Calculated properties

Q: What does r²SCAN + a Boltzmann size-effect model give for TiRe (Pm-3m) ((110) top surface, current in that plane and perpendicular to [001], single crystal with fully diffuse surfaces) (remark: not checked against measurements; its bulk resistivity comes from a calculation that missed its lab check)?
A: The 295 K resistivity of a square nanowire, 5 nm × 5 nm cross-section is 19.2 μΩ-cm, the 295 K resistivity of a square nanowire, 10 nm × 10 nm cross-section is 12.8 μΩ-cm and the 295 K resistivity of a square nanowire, 20 nm × 20 nm cross-section is 9.58 μΩ-cm.

Q: What does r²SCAN + a Boltzmann size-effect model give for tetragonal NiZn ((100) top surface, current in that plane and perpendicular to [010], single crystal with fully diffuse surfaces) (remark: not checked against measurements; its bulk resistivity comes from a calculation that missed its lab check)?
A: The 295 K resistivity of a square nanowire, 5 nm × 5 nm cross-section is 15.2 μΩ-cm, the 295 K resistivity of a square nanowire, 10 nm × 10 nm cross-section is 8.93 μΩ-cm and the 295 K resistivity of a square nanowire, 20 nm × 20 nm cross-section is 5.73 μΩ-cm.

Q: What does r²SCAN + a Boltzmann size-effect model give for L10 PdZn (No. 123) ((001) top surface, current along [100], single crystal with fully diffuse surfaces) (remark: not checked against measurements; its bulk resistivity comes from a calculation that missed its lab check)?
A: The 295 K resistivity of a square nanowire, 5 nm × 5 nm cross-section is 46.9 μΩ-cm, the 295 K resistivity of a square nanowire, 10 nm × 10 nm cross-section is 26.1 μΩ-cm and the 295 K resistivity of a square nanowire, 20 nm × 20 nm cross-section is 15.4 μΩ-cm.

Task: estimate the r²SCAN + a Boltzmann size-effect model result for B19 MoPt (averaged over orientations, single crystal with fully diffuse surfaces) (remark: not checked against measurements; its bulk resistivity comes from a calculation that missed its lab check).
Answer: 295 K resistivity of a square nanowire, 5 nm × 5 nm cross-section 47.3 μΩ-cm, 295 K resistivity of a square nanowire, 10 nm × 10 nm cross-section 33.8 μΩ-cm, 295 K resistivity of a square nanowire, 20 nm × 20 nm cross-section 27.0 μΩ-cm and 295 K resistivity of a square nanowire, 50 nm × 50 nm cross-section 23.1 μΩ-cm

Task: estimate the r²SCAN + a Boltzmann size-effect model result for Nb2SnC MAX phase (No. 194) ((10-10) top surface, current in that plane and perpendicular to [-12-10], single crystal with fully diffuse surfaces) (remark: not checked against measurements; its bulk resistivity comes from a calculation that missed its lab check).
Answer: 295 K resistivity of a square nanowire, 5 nm × 5 nm cross-section 70.6 μΩ-cm, 295 K resistivity of a square nanowire, 10 nm × 10 nm cross-section 49.9 μΩ-cm and 295 K resistivity of a square nanowire, 20 nm × 20 nm cross-section 39.7 μΩ-cm

Q: What does r²SCAN + a Boltzmann size-effect model give for Al8Mo3 (No. 12) (averaged over orientations, single crystal with fully diffuse surfaces) (remark: not checked against measurements; its bulk resistivity comes from a calculation that missed its lab check; it has a gap in HSE06, so may be no metal)?
A: The 295 K resistivity of a square nanowire, 5 nm × 5 nm cross-section is 1380 μΩ-cm, the 295 K resistivity of a square nanowire, 10 nm × 10 nm cross-section is 853 μΩ-cm, the 295 K resistivity of a square nanowire, 20 nm × 20 nm cross-section is 566 μΩ-cm and the 295 K resistivity of a square nanowire, 50 nm × 50 nm cross-section is 374 μΩ-cm.

Q: What does r²SCAN + a Boltzmann size-effect model give for YNi2Ge2 (I4/mmm) ((101) top surface, current in that plane and perpendicular to [010], single crystal with fully diffuse surfaces) (remark: not checked against measurements; its bulk resistivity comes from a calculation that missed its lab check)?
A: The 295 K resistivity of a square nanowire, 5 nm × 5 nm cross-section is 34.3 μΩ-cm, the 295 K resistivity of a square nanowire, 10 nm × 10 nm cross-section is 25.5 μΩ-cm and the 295 K resistivity of a square nanowire, 20 nm × 20 nm cross-section is 21.2 μΩ-cm.

Q: What does r²SCAN + a Boltzmann size-effect model give for MoPt2-type VNi2 ((110) top surface, current along [1-10], single crystal with fully diffuse surfaces) (remark: not checked against measurements; its bulk resistivity comes from a calculation that missed its lab check)?
A: The 295 K resistivity of a square nanowire, 5 nm × 5 nm cross-section is 23.2 μΩ-cm, the 295 K resistivity of a square nanowire, 10 nm × 10 nm cross-section is 17.6 μΩ-cm and the 295 K resistivity of a square nanowire, 20 nm × 20 nm cross-section is 14.8 μΩ-cm.

Q: What does r²SCAN + a Boltzmann size-effect model give for L12 NbRh3 ((111) top surface, current in that plane and perpendicular to [10-1], single crystal with fully diffuse surfaces) (remark: not checked against measurements; its bulk resistivity comes from a calculation that missed its lab check)?
A: The 295 K resistivity of a square nanowire, 5 nm × 5 nm cross-section is 26.8 μΩ-cm, the 295 K resistivity of a square nanowire, 10 nm × 10 nm cross-section is 17.9 μΩ-cm and the 295 K resistivity of a square nanowire, 20 nm × 20 nm cross-section is 13.2 μΩ-cm.

Q: What does r²SCAN + a Boltzmann size-effect model give for Zr4Al3 (No. 191) ((10-10) top surface, current along [0001], single crystal with fully diffuse surfaces) (remark: not checked against measurements; its bulk resistivity comes from a calculation that missed its lab check)?
A: The 295 K resistivity of a square nanowire, 5 nm × 5 nm cross-section is 20.8 μΩ-cm, the 295 K resistivity of a square nanowire, 10 nm × 10 nm cross-section is 18.0 μΩ-cm and the 295 K resistivity of a square nanowire, 20 nm × 20 nm cross-section is 16.4 μΩ-cm.

Task: estimate the r²SCAN + a Boltzmann size-effect model result for FeB-type TiB ((100) top surface, current along [010], single crystal with fully diffuse surfaces) (remark: not checked against measurements; its bulk resistivity comes from a calculation that missed its lab check).
Answer: 295 K resistivity of a square nanowire, 5 nm × 5 nm cross-section 17.5 μΩ-cm, 295 K resistivity of a square nanowire, 10 nm × 10 nm cross-section 13.4 μΩ-cm and 295 K resistivity of a square nanowire, 20 nm × 20 nm cross-section 11.3 μΩ-cm

Q: What does r²SCAN + a Boltzmann size-effect model give for B2 PdIn ((110) top surface, current in that plane and perpendicular to [001], single crystal with fully diffuse surfaces) (remark: not checked against measurements; its bulk resistivity comes from a calculation that missed its lab check)?
A: The 295 K resistivity of a square nanowire, 5 nm × 5 nm cross-section is 29.7 μΩ-cm, the 295 K resistivity of a square nanowire, 10 nm × 10 nm cross-section is 19.6 μΩ-cm and the 295 K resistivity of a square nanowire, 20 nm × 20 nm cross-section is 14.6 μΩ-cm.

Q: What does r²SCAN + a Boltzmann size-effect model give for Al2CuMg (No. 63) ((101) top surface, current along [10-1], single crystal with fully diffuse surfaces) (remark: not checked against measurements; its bulk resistivity comes from a calculation that missed its lab check)?
A: The 295 K resistivity of a square nanowire, 5 nm × 5 nm cross-section is 25.9 μΩ-cm, the 295 K resistivity of a square nanowire, 10 nm × 10 nm cross-section is 15.7 μΩ-cm and the 295 K resistivity of a square nanowire, 20 nm × 20 nm cross-section is 10.4 μΩ-cm.

Q: What does r²SCAN + a Boltzmann size-effect model give for Pd5AgP (P4/mmm) ((111) top surface, current in that plane and perpendicular to [1-10], single crystal with fully diffuse surfaces) (remark: not checked against measurements; its bulk resistivity comes from a calculation that missed its lab check)?
A: The 295 K resistivity of a square nanowire, 5 nm × 5 nm cross-section is 37.5 μΩ-cm, the 295 K resistivity of a square nanowire, 10 nm × 10 nm cross-section is 24.0 μΩ-cm and the 295 K resistivity of a square nanowire, 20 nm × 20 nm cross-section is 17.1 μΩ-cm.

Q: What does r²SCAN+SOC + a Boltzmann size-effect model give for tetragonal SnP (averaged over orientations, single crystal with fully diffuse surfaces) (remark: not checked against measurements; its bulk resistivity comes from a calculation that missed its lab check)?
A: The 295 K resistivity of a square nanowire, 5 nm × 5 nm cross-section is 96.8 μΩ-cm, the 295 K resistivity of a square nanowire, 10 nm × 10 nm cross-section is 58.2 μΩ-cm, the 295 K resistivity of a square nanowire, 20 nm × 20 nm cross-section is 38.9 μΩ-cm and the 295 K resistivity of a square nanowire, 50 nm × 50 nm cross-section is 27.6 μΩ-cm.

Task: estimate the r²SCAN + a Boltzmann size-effect model result for Ca2MgPd2 (No. 71) ((110) top surface, current along [1-11], single crystal with fully diffuse surfaces) (remark: not checked against measurements; its bulk resistivity comes from a calculation that missed its lab check).
Answer: 295 K resistivity of a square nanowire, 5 nm × 5 nm cross-section 42.4 μΩ-cm, 295 K resistivity of a square nanowire, 10 nm × 10 nm cross-section 25.1 μΩ-cm and 295 K resistivity of a square nanowire, 20 nm × 20 nm cross-section 16.3 μΩ-cm

Q: What does r²SCAN + a Boltzmann size-effect model give for FeB-type HfSi (No. 62) ((011) top surface, current along [01-1], single crystal with fully diffuse surfaces) (remark: not checked against measurements; its bulk resistivity comes from a calculation that missed its lab check)?
A: The 295 K resistivity of a square nanowire, 5 nm × 5 nm cross-section is 82.3 μΩ-cm, the 295 K resistivity of a square nanowire, 10 nm × 10 nm cross-section is 50.0 μΩ-cm and the 295 K resistivity of a square nanowire, 20 nm × 20 nm cross-section is 33.5 μΩ-cm.

Q: What does r²SCAN+SOC + a Boltzmann size-effect model give for hexagonal Laves phase ScRu2 (averaged over orientations, single crystal with fully diffuse surfaces) (remark: not checked against measurements; its bulk resistivity comes from a calculation that missed its lab check)?
A: The 295 K resistivity of a square nanowire, 5 nm × 5 nm cross-section is 97.8 μΩ-cm, the 295 K resistivity of a square nanowire, 10 nm × 10 nm cross-section is 85.3 μΩ-cm, the 295 K resistivity of a square nanowire, 20 nm × 20 nm cross-section is 79.4 μΩ-cm and the 295 K resistivity of a square nanowire, 50 nm × 50 nm cross-section is 76.0 μΩ-cm.

Task: estimate the r²SCAN + a Boltzmann size-effect model result for D019 Ni3Sn ((0001) top surface, current in that plane and perpendicular to [11-20], single crystal with fully diffuse surfaces) (remark: not checked against measurements; its bulk resistivity comes from a calculation that missed its lab check).
Answer: 295 K resistivity of a square nanowire, 5 nm × 5 nm cross-section 66.3 μΩ-cm, 295 K resistivity of a square nanowire, 10 nm × 10 nm cross-section 41.4 μΩ-cm and 295 K resistivity of a square nanowire, 20 nm × 20 nm cross-section 28.8 μΩ-cm

Task: estimate the RPBE + a Boltzmann size-effect model result for FeSi-type PtAl (averaged over orientations, single crystal with fully diffuse surfaces) (remark: not checked against measurements; its bulk resistivity comes from a calculation that missed its lab check; leaves out conduction by topological surface states).
Answer: 295 K resistivity of a square nanowire, 5 nm × 5 nm cross-section 91.3 μΩ-cm, 295 K resistivity of a square nanowire, 10 nm × 10 nm cross-section 58.4 μΩ-cm, 295 K resistivity of a square nanowire, 20 nm × 20 nm cross-section 41.3 μΩ-cm and 295 K resistivity of a square nanowire, 50 nm × 50 nm cross-section 31.1 μΩ-cm

Q: What does r²SCAN + a Boltzmann size-effect model give for CaAg (Cmcm) ((100) top surface, current along [001], single crystal with fully diffuse surfaces) (remark: not checked against measurements; its bulk resistivity comes from a calculation that missed its lab check)?
A: The 295 K resistivity of a square nanowire, 5 nm × 5 nm cross-section is 21.1 μΩ-cm, the 295 K resistivity of a square nanowire, 10 nm × 10 nm cross-section is 14.6 μΩ-cm and the 295 K resistivity of a square nanowire, 20 nm × 20 nm cross-section is 11.1 μΩ-cm.

Q: What does r²SCAN + a Boltzmann size-effect model give for Cu2As (No. 129) ((101) top surface, current along [010], single crystal with fully diffuse surfaces) (remark: not checked against measurements; its bulk resistivity comes from a calculation that missed its lab check)?
A: The 295 K resistivity of a square nanowire, 5 nm × 5 nm cross-section is 28.4 μΩ-cm, the 295 K resistivity of a square nanowire, 10 nm × 10 nm cross-section is 20.2 μΩ-cm and the 295 K resistivity of a square nanowire, 20 nm × 20 nm cross-section is 16.0 μΩ-cm.

Task: estimate the r²SCAN + a Boltzmann size-effect model result for AlB2-type MgB2 ((10-10) top surface, current along [-12-10], single crystal with fully diffuse surfaces) (remark: not checked against measurements; its bulk resistivity comes from a calculation that missed its lab check).
Answer: 295 K resistivity of a square nanowire, 5 nm × 5 nm cross-section 23.9 μΩ-cm, 295 K resistivity of a square nanowire, 10 nm × 10 nm cross-section 15.9 μΩ-cm and 295 K resistivity of a square nanowire, 20 nm × 20 nm cross-section 11.3 μΩ-cm

Q: What does r²SCAN + a Boltzmann size-effect model give for Li2PdGa (No. 216) ((110) top surface, current in that plane and perpendicular to [1-10], single crystal with fully diffuse surfaces) (remark: not checked against measurements; its bulk resistivity comes from a calculation that missed its lab check)?
A: The 295 K resistivity of a square nanowire, 5 nm × 5 nm cross-section is 27.3 μΩ-cm, the 295 K resistivity of a square nanowire, 10 nm × 10 nm cross-section is 17.7 μΩ-cm and the 295 K resistivity of a square nanowire, 20 nm × 20 nm cross-section is 12.9 μΩ-cm.